DFT results

Compound  Symmetry  Case  Method  Remark  Result
beta-Ga2O3  C2/m  point defect K_i  DD-RSH-CAM  -  distance from the K atom to its nearest neighbour, O (charge +1) 2.17 Å
OH-terminated amorphous Al2O3 (7.2 OH nm⁻²)  -  reaction WF6 → WF5* + F* at a full inhibitor layer of aniline (bound by aniline + OH* → C6H6N* + H2O; 4.5 per nm²), less one molecule per cell,, lateral cell area 1.11 nm², under 10 Pa of gas  transition-state theory on rev-vdW-DF2//r2SCAN+rVV10  not checked against measurements; an unconfirmed saddle; one patch of a glass that a learned potential made; the product can fall back, so it assumes a further step that takes 1 s; the slab has a lower form; with estimated vibrations  log10 of the net rate per site in s⁻¹, ignoring competing reactions (250 °C) -13.9; log10 of the net rate per site in s⁻¹, ignoring competing reactions (400 °C) -13.1; log10 of the net rate per site in s⁻¹, ignoring competing reactions (550 °C) -13.1
gaseous Ti(OiPr)4⁻  -  doublet, anion of: tetraisopropoxotitanium (TTIP)  ωB97X-D3(BJ)  -  Hirshfeld charge on the Ti atom 0.49 e; least positive Hirshfeld charge on one isopropoxo ligand -0.40 e; most positive Hirshfeld charge on one isopropoxo ligand -0.36 e; Hirshfeld spin population on the Ti atom 0.89; lowest Hirshfeld spin population on one isopropoxo ligand 0.02; highest Hirshfeld spin population on one isopropoxo ligand 0.04
H2O2-mediated Si–O bond scission in the SiO2 model cluster Si(OH)3-OSi(OH)3 in water without cleavage of the etchant's O–O bond  -  plus 3 explicit H2O, etchant conc. 1 M, proceeding associatively  LC-ωPBE-D3(BJ)/SMD//B3LYP-D4  this method missed its lab check  Gibbs energy of the product complex relative to the separated reactants (25 °C) 51.2 kJ/mol
F-Si(110) surface with each top Si atom singly terminated  -  etch step (*Si)(*SiF)2SiF + H2O(g) → (*Si)(*SiF)SiF(OH) + *SiHF (H2O breaking the Si-Si chain bond), 1.25 nm² supercell  HSE06-D3(BJ)//r2SCAN+rVV10  its k-points omit Γ, so the gap may be too wide  theoretical gap of the thin slab with its surface states (before the step) 2.43 eV; highest occupied level of the slab (before the step, relative to vacuum) -7.38 eV; lowest unoccupied level of the slab (before the step, relative to vacuum) -4.95 eV; theoretical gap of the thin slab with its surface states (at the transition state) 2.24 eV; theoretical gap of the thin slab with its surface states (with the products adsorbed) 2.44 eV
gaseous SiH2(dmae)  -  name: (2-dimethylaminoethoxo)dihydridosilicon  ωB97M-V//ωB97X-D3(BJ)  not checked against measurements  adiabatic ionization energy 4.32 eV
m-HfO2  -  point defect Ru_i, total magnetic moment 2 μB for q = +2 and 1 μB for q = +1  r2SCAN + one-dimensional multiphonon theory with HSE06 coupling  the spin is unsure; the host also self-traps holes; other routes probably dominate; such values missed their lab check badly, and real capture can be far faster  direct multiphonon capture cross-section at 300 K (hole capture at charge +1) 2.9e-23 cm²
amorphous InGaZnO4 with a surface OH density of 6.9 nm⁻²  -  C atom (in C10H31N5Ta; bonded to 3 H and N; one of 10 alike) of reacted Ta(NMe2)5 (turned into C10H31N5Ta (with H from the slab, on Ga and O)), surface coverage 0.86 nm⁻²  r2SCAN on r2SCAN+rVV10 geometries  one small patch, and a learned potential made the glass; the surface is metastable, as it has a lower form; other products may be lower  Bader charge of C (ground state) 0.40 e; Bader charge of C (with the core hole, counting its charge) -0.78 e; adsorbate's gain of Bader electrons with the core hole (which overstates the charge transfer) 0.13; range of the initial-state C 1s shifts over the like atoms (highest less lowest) 0.47 eV
interstitial H in amorphous In-Ga-Zn-O with an In:Ga:Zn atomic ratio of 1:4:1  -  174-atom supercell, sample 2  DD-PBE0 + transition-state theory with r2SCAN prefactors  a learned potential made the glass; the activation energy is too high, to judge by measurements  log10 of the defect's diffusivity in cm²/s (at 100 °C, Fermi level at the conduction band minimum, with trapping at charge -1) -27.6; log10 of the defect's diffusivity in cm²/s (at 200 °C, Fermi level at the conduction band minimum, with trapping at charge -1) -21.9; log10 of the defect's diffusivity in cm²/s (at 300 °C, Fermi level at the conduction band minimum, with trapping at charge -1) -18.1; log10 of the defect's diffusivity in cm²/s (at 400 °C, Fermi level at the conduction band minimum, with trapping at charge -1) -15.4
monoclinic ZrO2  -  nearest-neighbor O_i–Si_Zr pair, charge 0, atom: O with 1 O at 1.46 Å, 1 Si at 1.75 Å and 1 Zr at 2.44 Å, part of the defect  r2SCAN ΔSCF  such values missed their lab check  core-level O 1s binding-energy shift (relative to the mean over O's sites in the perfect crystal) 2.15 eV; initial-state part of the O 1s shift (relative to the mean over O's sites in the perfect crystal) 1.79 eV; final-state (screening) part of the O 1s shift (relative to the mean over O's sites in the perfect crystal) 0.36 eV
sulfur at the symmetric [001] tilt boundary Σ13 (510) of bcc molybdenum  -  interstitially segregated, 1.32 solute atoms per square nanometre  r2SCAN  -  shortest S-Mo distance 2.41 Å; Bader charge of the S solute -1.33 e; expansion normal to the boundary, relative to the clean one 0.13 Å
gas-phase dissociative ionization e⁻ + AlMe(PH3) → Al(PH3)⁺ + CH3 + 2 e⁻  -  -  CCSD(T)//ωB97X-D3(BJ)  not checked against measurements  thermochemical threshold energy at 0 K 8.27 eV
(100)-oriented TiO2/HfO2 superlattice in the rutile structure  -  1 and 1 cation planes in turn, stress-free, space group Cmm2, the ideal rutile cell's axes  PBEsol on r2SCAN+rVV10 geometries  not checked against measurements  mean Born effective charge of Hf along a 6.05 e; mean Born effective charge of Hf along b 6.05 e; mean Born effective charge of Hf along c 6.20 e; mean Born effective charge of Ti along a 5.34 e; mean Born effective charge of Ti along b 5.34 e; mean Born effective charge of Ti along c 6.05 e
indium zinc oxide (amorphous, 5 In per 1 Zn)  -  O vacancy (charge +1; the missing O was bonded to 3 In and 1 Zn; nearest metals In at 1.7 Å, Zn at 2.4 Å, In at 2.7 Å, In at 2.9 Å and In at 2.9 Å)  HSE06 on r2SCAN geometries  not checked against measurements; a learned potential made the glass; it may ionize in a larger cell; this form is never the stable one in HSE06  standard deviation of the whole ESR pattern from In, Ga and H hyperfine splittings 444.6 mT; standard deviation of the whole ESR pattern from In, Ga and H hyperfine splittings (without the nucleus that adds most) 52.7 mT; participation ratio of the spin (as a share of a cell of about 170 atoms) 0.048
CHCHCHCC dissociation into CHCHCH and C2 on the Si-terminated (011) surface of PtSi (lattice axes b < a < c)  -  -  harmonic transition-state theory on r2SCAN+rVV10//rev-vdW-DF2  the same calculation in rev-vdW-DF2 missed its lab check on barriers  log10 of the backward rate constant in s⁻¹ (300 °C, per site at unit coverages) 2.3
amorphous In-Ga-Zn oxide (In:Ga:Zn = 4:1:1)  -  O atom (bonded to 3 In at 2.03 to 2.12 Å), defect-free, quenched sample 4  HSE06 on r2SCAN geometries  such values missed their lab check; a learned potential made the glass  quadrupole coupling C_Q of ¹⁷O 4.54 MHz
hcp Ru (10-12)[1-210] symmetric tilt grain boundary containing F  -  areal solute density 1/0.69 nm⁻²  r2SCAN  only its sign was checked against measurements  Rice-Wang change in the work of separation per solute atom (negative if embrittling) (solute left where the cleavage finds it) -2.88 eV; change in the work of separation per area (solute left where the cleavage finds it) -0.67 J/m²
α-quartz SiO2  P3221  C on Si's site next to Hf on Si's site, charge 0, C1 symmetry  PBEsol at r2SCAN's lattice  the structure may be metastable in r2SCAN  mean distance from C to 3 O neighbours (for the defect's C) 1.384 Å
the aqueous reaction H2O + SiH(GeH3)3 → Si(OH)(GeH3)3 + H2  -  undissociated molecules at 1 mol/L in pure water, no explicit solvent  ωB97M-V/C-PCM//B3LYP-D4  checked against only a few measurements  Gibbs energy of reaction at 25 °C -46.9 kJ/mol
amorphous mixed oxide of indium, gallium and zinc in the atomic proportions 2:1:1  -  Zn atom (bonded to 4 O; 3.83 Å from the defect) at interstitial H (charge -1; as a hydroxyl; nearest metals In at 2.6 Å, In at 2.7 Å, Zn at 2.8 Å, Ga at 2.8 Å and Zn at 3.2 Å)  HSE06 on r2SCAN geometries  such values missed their lab check; a learned potential made the glass; it may ionize in a larger cell; metals trap two of the electrons, and in HSE06 such forms are almost never as stable as charge +1  quadrupole coupling C_Q of ⁶⁷Zn 24.6 MHz
amorphous In-Ga-Zn oxide (In:Ga:Zn = 1:3:2)  -  In atom (bonded to 5 O; 2.60 Å from the defect) at interstitial H (charge +1; as a hydroxyl; nearest metals Zn at 2.4 Å, Zn at 2.5 Å, In at 2.6 Å, Zn at 2.7 Å and Zn at 3.0 Å)  HSE06 on r2SCAN geometries  such values missed their lab check, which had only other elements; a learned potential made the glass  quadrupole coupling C_Q of ¹¹⁵In -279 MHz
Cl-terminated Ge(001)-(2×1) except at the reaction site  -  reaction SiH4(g) → SiH3* + H* (dissociative adsorption) at the two atoms of one dimer (bare Ge and bare Ge), surface cell area 2.56 nm²  r2SCAN+rVV10  not checked against measurements  reaction energy (from the separated reactants to the product) -1.76 eV
aqueous [Sn(OH)2(H2O)4]²⁺  -  octahedral, singlet  ωB97M-V/SMD//B3LYP-D4 with no outer waters  -  HOMO energy -11.912 eV; LUMO energy (may be a diffuse state) -0.281 eV; continuum solvation energy -985.7 kJ/mol; dipole moment (about the center of mass) 7.34 D
reaction H2* → 2 H* on Si-terminated CoSi2(111) precovered with 2.0 Co(Cp) per nm²  -  1.49 nm² surface supercell  r2SCAN+rVV10//rev-vdW-DF2  not checked against measurements  reaction energy (each species adsorbed separately) -0.74 eV
a parallel bilayer of PtSe2 on HfSe2 in AbC BcA stacking  -  sites lettered from the bottom, anions in capitals, strained to a common lattice  rev-vdW-DF2 with spin-orbit coupling  not checked against measurements  valence band maximum relative to the vacuum above (at Γ) -5.479 eV; share of the valence band maximum on layer 1 from the bottom 95 %; share of the valence band maximum on layer 2 from the bottom 5 %; conduction band minimum relative to the vacuum above (at M) -5.209 eV; share of the conduction band minimum on layer 1 from the bottom 99 %; share of the conduction band minimum on layer 2 from the bottom 1 %
the gas-phase reaction Al(C2H5)F2 → Al(C2H5)F + F  -  -  r2SCAN+rVV10//PBE0-D3(BJ)  not checked against measurements  reaction enthalpy at 298 K 650.0 kJ/mol
reaction (Cp)* → CHCHCHCHCH* on Al/Rh-terminated RhAl(110)  -  -  rev-vdW-DF2  not checked against measurements  reaction energy (each species adsorbed separately) 0.97 eV
2H-MoSe2  P63/mmc  Cr on Mo's site  r2SCAN+rVV10 with HSE06 band edges  a lower state may be missing; unreliable, as a larger cell changes the relaxation energy greatly; this method missed its lab check on levels  relaxation energy (hole capture at charge -1) 0.08 eV
CoAl  Pm-3m  substrate-free layer, 0.42 nm thick, parallel to the (100) plane, 3 atomic planes, top and bottom surfaces terminated by aluminum  r2SCAN on rescaled PBEsol geometries  -  density of states at the Fermi level 0.330 states/(eV atom)
clean RuAl(110)  -  N atom (bonded to 2 C and Si, and to Ru of the surface; one of 2 alike) of intact adsorbed SiH2(NMe2)2, surface coverage 1.00 nm⁻²  RPBE ΔSCF on r2SCAN+rVV10 geometries  not checked against measurements; at best metastable, as a reacted form is lower  core-level N 1s binding-energy shift (relative to N bonded to 2 C and Si in gaseous SiH2(NMe2)2, after adding the adsorbate-free surface's work function) -1.06 eV
breakup of the free negative ion IrFCl2⁻ into IrCl2⁻ and F fragments  -  -  ωB97M-V//ωB97X-D3(BJ)  not checked against measurements  dissociation energy at 0 K 3.49 eV
substitutional Co on Al sites at the θ-CuAl2 (112)[1-10] symmetric tilt boundary  -  number of solute atoms per unit GB area = 1.21 nm⁻²  PBEsol + Landauer transport  the same calculation in r2SCAN missed its lab check on pure metals' clean boundaries; may include another fault beside the boundary; a lower structure may exist; a lower, rearranged form isn't counted; may not be converged  specific resistance added to the clean boundary's 0.096 fΩ m²; specific resistance 0.612 fΩ m²; mean electron reflection probability 38.6 %; Landauer conductance per area 0.6311 ×10¹⁵ S/m²